transition-state theory on r2SCAN+rVV10 gives the reaction Hf(NMe2)4 → Hf(NMe2)3* + NMe2* (Hf(NMe2)4 = tetrakis(dimethylamido)hafnium) at a full inhibitor layer of acetylacetone (enol) (bound by Hacac → C5H7O2* + ½ H2; 2.5 per nm²), less one molecule per cell, on clean ruthenium (0001) surface (1.57 nm² cell, gas at 10 Pa) (remark: not checked against measurements; from a constrained structure, not a true saddle; the inhibitors move aside, over an unknown barrier; with estimated vibrations) a log10 of the first-order pre-exponential factor for reaction of the adsorbed species in s⁻¹ at 250 °C of 8.6 and a log10 of the rate constant from the adsorbed state in s⁻¹ at 250 °C of -5.4.

transition-state theory on r2SCAN+rVV10 predicts that the reaction RuO4 → RuO3* + O* (opening one of the surface's Si-O bonds) on dried amorphous SiO2, with strained, exposed Si and 1.4 free OH per nm² (1.45 nm² cell, gas at 10 Pa) (remark: this method missed its lab check on sticking probabilities; a higher saddle may lie on the way; an unconfirmed saddle; one patch of a glass that a learned potential made; the slab has a lower form; with estimated vibrations) has a log10 of the first-order pre-exponential factor for reaction of the adsorbed species in s⁻¹ at 250 °C of 12.9 and a log10 of the rate constant from the adsorbed state in s⁻¹ at 250 °C of 6.2.

transition-state theory on r2SCAN+rVV10 gives the reaction O-[C4H12NSi]* + Ru(EtCp)2 → O-Ru(EtCp)* + [C4H12NSi]EtCp (Ru(EtCp)2 = bis(ethylcyclopentadienyl)ruthenium) at a full inhibitor layer of bis(dimethylamino)dimethylsilane (bound by SiMe2(NMe2)2 + H* → SiC4H12N* + C2H7N; 2.0 per nm²), less one molecule per cell, on β-Si$_{3}$N$_{4}$(0001) with 6.0 × 10¹⁴ cm⁻² OH and 6.0 × 10¹⁴ cm⁻² NH (1.50 nm² cell, gas at 10 Pa) (remark: not checked against measurements; from a constrained structure, not a true saddle; the slab has a lower form; with estimated vibrations) a log10 of the first-order pre-exponential factor for reaction of the adsorbed species in s⁻¹ at 250 °C of 13.2 and a log10 of the rate constant from the adsorbed state in s⁻¹ at 250 °C of -46.5.

transition-state theory on r2SCAN+rVV10 gives the reaction HfCp(NMe2)3 → C11H22HfN3* + H* (by C-H scission; HfCp(NMe2)3 = (cyclopentadienyl)tris(dimethylamido)hafnium) at a full inhibitor layer of benzotriazole (bound by benzotriazole → C6H5N3*; 2.0 per nm²) on clean tungsten (110) surface (1.48 nm² cell, gas at 10 Pa) (remark: not checked against measurements; an unconfirmed saddle; with estimated vibrations) a log10 of the first-order pre-exponential factor for reaction of the adsorbed species in s⁻¹ at 250 °C of 8.2 and a log10 of the rate constant from the adsorbed state in s⁻¹ at 250 °C of -1.3.